First-principles data

At the r2SCAN+rVV10 level, the (10-11) surface of W2B3 in R-3m shows a WF of 4.39 eV. According to r²SCAN, the (110) surface of Nd3WCr2B12 in Cmmm has a WF of 3.78 eV. According to GGA-PBEsol, a (210) slab of RuBe2Si in P4/mmm has a WF of 4.64 eV. According to r2SCAN+D4, a (0001) slab of PtTe in P-3m1 has a WF of 4.71 eV. At the r2SCAN+rVV10 level, the (210) surface of SnTe3 in P4/mmm shows a WF of 4.49 eV. According to r2SCAN+rVV10, a (01-12) slab of TiTa2 in P-3m1 has a WF of 4.15 eV. According to r²SCAN, a (131) slab of CoNiB in Fmmm has a WF of 5.13 eV. At the r²SCAN level, the (10-10) surface of Ca3Rh5In in P-3m1 shows a WF of 3.52 eV. At the r²SCAN level, the (311) surface of LiLaMg2 in Fm-3m shows a WF of 3.03 eV. According to r²SCAN, a (012) slab of MgSi in P2_1/m has a WF of 4.20 eV. According to r²SCAN, the (110) surface of AuHgCd2 in I4/mmm has a WF of 4.04 eV. At the r²SCAN level, a (30-32) slab of La3PdGa3Si2 in P-62m shows a WF of 3.32 eV. According to r²SCAN, a (110) slab of ScTiPd6 in Fm-3m has a WF of 4.19 eV. According to r²SCAN, a (111) slab of Fe2PdPt in P4/mmm has a WF of 4.62 eV. At the r²SCAN level, a (211) slab of Fe3Pd in Fm-3m shows a WF of 4.25 eV. According to r²SCAN, a (10-14) slab of Dy3Er3Pb2B2 in R-3m has a WF of 2.53 eV. According to r²SCAN, the (201) surface of NdCuSb2 in P4/nmm has a WF of 4.18 eV. According to r²SCAN, a (310) slab of Sc4TaN5 in I4/m has a WF of 2.12 eV. At the r²SCAN level, the (110) surface of Na4Au2O in I4/mmm shows a WF of 2.08 eV. According to r2SCAN+D4, a (10-17) slab of ditantalum carbide (Ta2C) in R-3m has a WF of 3.86 eV. At the r²SCAN level, a (102) slab of MnCo3 in P4/mmm shows a WF of 4.64 eV. According to r²SCAN, a (110) slab of W3Mo in Fm-3m has a WF of 4.79 eV. At the r²SCAN level, the (20-1) surface of TaBeB in C2/m shows a WF of 4.99 eV. At the GGA-PBEsol level, a (110) slab of TiCoRuAl in F-43m (treated as non-magnetic) shows a WF of 4.59 eV. At the r²SCAN level, the (01-18) surface of CaYHf2N4 in R-3m shows a WF of 1.75 eV. At the r²SCAN level, a (0001) slab of Ca3Sc4O8 in R-3m shows a WF of 3.33 eV. According to r2SCAN+rVV10, the (111) surface of Sc2SnSbTe2 in P-4m2 has a WF of 4.03 eV. At the r²SCAN level, a (110) slab of ScNiC2 in P4/nmm (treated as non-magnetic) shows a WF of 3.63 eV. At the r²SCAN level, a (001) slab of Pd6Zn5 in I4/mmm shows a WF of 4.79 eV. At the r²SCAN level, the (11-24) surface of LuHfB4 in P6/mmm shows a WF of 3.60 eV. At the r2SCAN+rVV10 level, a (210) slab of Sc2TcCo in Fm-3m shows a WF of 3.44 eV. At the r²SCAN level, a (211) slab of LaCu3O4 in Pm-3n shows a WF of 4.62 eV.